DFT results

When Ga4BAs5 in R3m, No. 160 is calculated with MACE-MPA-0 (machine-learned potential) (remark: without LO-TO splitting), the highest zone-center phonon frequency is 426 cm-1.
We ran DFT (r2SCAN) on PbGe3Se2Te2 in Cm, No. 8 and found that its volume is 27.8 Å³/atom.
When TiFeNiAl in F-43m, No. 216 (+1.5% (001) biaxial strain) is calculated with DFT (r2SCAN), the density is 6.215 g/cm³, the mean distance to the nearest neighbour is 2.543 Å, the shortest distance from Al to its first shell of neighbours is 2.543 Å, the longest distance from Al to its first shell of neighbours is 2.543 Å and the strain normal to the (001) plane is -1.269 %.
We ran MACE-MPA-0 (machine-learned potential) on MgYGaGe2 in P3m1, No. 156 (remark: without LO-TO splitting) and found that its highest zone-center phonon frequency is 260 cm-1.
We ran SCAN on TaNb3 in P2/m, No. 10 and found that its density of states within about 0.2 eV of the Fermi level is 1.448 states/eV per atom and its mean Fermi velocity is 4.211 10⁵ m/s.
When Ag3As in Pm-3m, No. 221 is calculated with PET-OMAD-S (machine-learned potential), the formation energy is 0.45 eV/atom.
We ran DFT (LDA) on Fe2Pd in Cmmm and found that its net magnetic moment is 1.52 μB/atom.
We ran hybrid DFT (HSE06) on Au2ZnGe in Fm-3m, No. 225 (remark: doubtful: it includes the strain energy of another functional's geometry) and found that its formation energy is 0.07 eV/atom.
We ran MACE-MPA-0 (machine-learned potential) on Cd2HgSe3 in Cc, No. 9 (remark: without LO-TO splitting) and found that its highest zone-center phonon frequency is 163 cm-1.
When BaTa2S6 in P-31m is calculated with DFT (r2SCAN), the formation energy is -1.43 eV/atom.
We ran DFT-PBEsol on Sc2GaN3 in Pmmn, No. 59 and found that its volume is 10.6 Å³/atom.
When Y2Mn4SnSi3 in Amm2, No. 38 is calculated with DFT-PBEsol, the density of states within about 0.4 eV of the Fermi level is 0.646 states/eV per atom, the spin polarisation near the Fermi level is -12.29 %, the shear modulus (Hill average) is 58.90 GPa, the Young's modulus (Hill average) is 153.0 GPa, the highest zone-centre vibration of the computed cell is 415.4 cm⁻¹ and the largest spin moment on one atom is 1.868 μB.